GGA-PBEsol gives ScAl3N4 (space group Pm-3m) (+3% uniaxial strain along [110], other dimensions held) an E_strained − E_unstrained of 12.62 meV per atom and a σ_uniaxial (tensile > 0) of 14.45 GPa.
GGA-PBEsol predicts that In₂Ga₃YN₆ (space group P3m1, #156) ((0001)-plane biaxial strain: +1.5%) has an E_strained − E_unstrained of 4.714 meV per atom and a half-trace of the in-plane stress tensor (compression negative) of 3.698 GPa.
GGA-PBE predicts that Ge2Bi2Te5 (space group Cm) (-2% biaxial strain in the (100) plane) has an E_strained − E_unstrained of 7.292 meV per atom and a half-trace of the in-plane stress tensor (compression negative) of -1.773 GPa.
DFT-LDA predicts that CuH (space group P63mc) (+2% biaxial strain in the (10-10) plane) has an E_strained − E_unstrained of 2.720 meV per atom and a half-trace of the in-plane stress tensor (compression negative) of 2.978 GPa.
PET-MAD-S 1.6 (machine-learned potential) gives β-quartz silicon dioxide (-2.25% [0001] uniaxial strain) an E_strained − E_unstrained of 2.020 meV per atom and a σ_uniaxial (tensile > 0) of -2.077 GPa.
GGA-PBE gives ordered W₀.₅Mo₀.₅N (space group P3m1, #156) ((0001)-plane biaxial strain: +2%) (remark: doubtful) an E_strained − E_unstrained of 14.54 meV per atom.
EDIP (force field) predicts that 21R-carborundum (under biaxial strain of +2% in the (0001) plane, other dimensions fixed) has an E_strained − E_unstrained of 14.46 meV per atom and a half-trace of the in-plane stress tensor (compression negative) of 10.90 GPa.
PET-OMAD-S (machine-learned potential) gives PbSiGe2 (space group P3m1) (-0.8% biaxial strain in the (0001) plane) an E_strained − E_unstrained of 1.022 meV per atom and a half-trace of the in-plane stress tensor (compression negative) of -0.786 GPa.
rev-vdW-DF2 gives Ge2As2STe4 (space group R3m) (+2% biaxial strain in the (0001) plane) an E_strained − E_unstrained of 5.806 meV per atom and a half-trace of the in-plane stress tensor (compression negative) of 1.716 GPa.
PET-MAD-S 1.6+D3(BJ) (machine-learned potential) gives TiBr4 (space group C2/c) (-2.4% biaxial strain in the (001) plane) an E_strained − E_unstrained of 2.710 meV per atom and a half-trace of the in-plane stress tensor (compression negative) of -0.669 GPa.
MACE-MPA-0 (machine-learned potential) predicts that manganese disulphide (MnS₂) (space group Pa3̄, #205) (-0.75% [111] uniaxial strain) has an E_strained − E_unstrained of 0.441 meV per atom and a σ_uniaxial (tensile > 0) of -1.372 GPa.
GGA-PBE predicts that LaAlSi (space group I41md) (+2% biaxial strain in the (001) plane) has an E_strained − E_unstrained of 7.716 meV per atom and a half-trace of the in-plane stress tensor (compression negative) of 2.663 GPa.
PET-OMat-S (machine-learned potential) predicts that Mn2SeTe (space group P2/m) (-3% uniaxial strain along [001]) has an E_strained − E_unstrained of 5.447 meV per atom and a σ_uniaxial (tensile > 0) of -2.794 GPa.
PET-MAD-S 1.6 (machine-learned potential) gives HfTiZr₂O₈ (space group P4̄2m, #111) (-1.5% [001] uniaxial strain) an E_strained − E_unstrained of 2.309 meV per atom and a σ_uniaxial (tensile > 0) of -4.647 GPa.
GGA-PBE gives YPt₂Ga₂ (space group I4/mmm, #139) ((110)-plane biaxial strain: -4.5%) (remark: doubtful) an E_strained − E_unstrained of 16.55 meV per atom.
SevenNet-0 (machine-learned potential) predicts that Ru₉Rh (space group P6̄m2, #187) ((0001)-plane biaxial strain: -3%) has an E_strained − E_unstrained of 12.08 meV per atom and a half-trace of the in-plane stress tensor (compression negative) of -4.249 GPa.
PET-OMAD-S (machine-learned potential) gives La₃ScO₆ (space group R3̄, #148) ((112̄0)-plane biaxial strain: -1.5%) an E_strained − E_unstrained of 3.143 meV per atom and a half-trace of the in-plane stress tensor (compression negative) of -2.142 GPa.
PBE+D3(BJ) predicts that PbGeCS (space group P3m1) (-1.5% biaxial strain in the (0001) plane) has an E_strained − E_unstrained of 7.220 meV per atom and a half-trace of the in-plane stress tensor (compression negative) of -3.826 GPa.
PET-OMat-S (machine-learned potential) gives BST 50/50 (BaSrTi₂O₆) (space group P4/mmm, #123) (-1.5% [001] uniaxial strain) an E_strained − E_unstrained of 2.250 meV per atom and a σ_uniaxial (tensile > 0) of -3.849 GPa.
Stillinger-Weber (force field) predicts that Hg₄S₂SeTe (space group P3m1, #156) (under biaxial strain of -3% in the (112̄0) plane, other dimensions fixed) has an E_strained − E_unstrained of 20.36 meV per atom and a half-trace of the in-plane stress tensor (compression negative) of -4.161 GPa.
EAM (force field) gives Co4Cu3Al7 (space group P3m1) (+0.8% uniaxial strain along [11-20]) (remark: doubtful: it relaxed to a cell whose proportions differ from the given one's by over 8%) an E_strained − E_unstrained of 0.236 meV per atom and a σ_uniaxial (tensile > 0) of 0.672 GPa.
MACE-MPA-0 (machine-learned potential) predicts that ordered Ga₁.₅Al₀.₅O₃ (space group R3, #146) ((0001)-plane biaxial strain: +1%) has an E_strained − E_unstrained of 2.724 meV per atom and a half-trace of the in-plane stress tensor (compression negative) of 4.456 GPa.
PET-MAD-S 1.6 (machine-learned potential) predicts that TaVO₅ (space group P2₁/m, #11) ((001)-plane biaxial strain: +1.2%) has an E_strained − E_unstrained of 2.166 meV per atom and a half-trace of the in-plane stress tensor (compression negative) of 2.170 GPa.
SCC-DFTB (tight binding) gives hexagonal diamond elemental silicon (+0.5% [11̄00] uniaxial strain) an E_strained − E_unstrained of 0.256 meV per atom and a σ_uniaxial (tensile > 0) of 0.804 GPa.
CHGNet 0.3.0 (machine-learned potential) gives PdNi₃ (space group P4/mmm, #123) (-3.6% axial strain along [110] at fixed cross-section) an E_strained − E_unstrained of 12.72 meV per atom and a σ_uniaxial (tensile > 0) of -9.725 GPa.
PET-OMAD-S (machine-learned potential) gives Mg₃Al₂N₄ (space group C2/c, #15) (-1.2% [100] uniaxial strain) an E_strained − E_unstrained of 0.631 meV per atom and a σ_uniaxial (tensile > 0) of -1.577 GPa.
GGA-PBEsol predicts that cubic germanium monotelluride (space group Fm3̄m, #225) ((001)-plane biaxial strain: -1.5%) (remark: doubtful) has an E_strained − E_unstrained of 6.618 meV per atom.
GGA-PBE predicts that ZnSiN2 (space group R3m) (-1% biaxial strain in the (0001) plane) has an E_strained − E_unstrained of 2.733 meV per atom and a half-trace of the in-plane stress tensor (compression negative) of -3.969 GPa.
PET-OMat-S (machine-learned potential) gives ilmenite-type manganese metagermanate (space group R3̄, #148) ((0001)-plane biaxial strain: +0.8%) an E_strained − E_unstrained of 1.599 meV per atom and a half-trace of the in-plane stress tensor (compression negative) of 2.900 GPa.
SevenNet-0 (machine-learned potential) predicts that trimagnesium diphosphide (Mg₃P₂) (space group Pn3̄m, #224) ((111)-plane biaxial strain: -1.5%) has an E_strained − E_unstrained of 3.578 meV per atom and a half-trace of the in-plane stress tensor (compression negative) of -1.739 GPa.
MACE-MPA-0 (machine-learned potential) predicts that defect chalcopyrite mercury gallium sulfide ((001)-plane biaxial strain: +1.5%) has an E_strained − E_unstrained of 1.353 meV per atom and a half-trace of the in-plane stress tensor (compression negative) of 0.585 GPa.
SevenNet-l3i5 (machine-learned potential) gives HfZrGe₂O₈ (space group I4̄m2, #119) (under biaxial strain of -4.5% in the (001) plane, other dimensions fixed) an E_strained − E_unstrained of 74.16 meV per atom and a half-trace of the in-plane stress tensor (compression negative) of -24.81 GPa.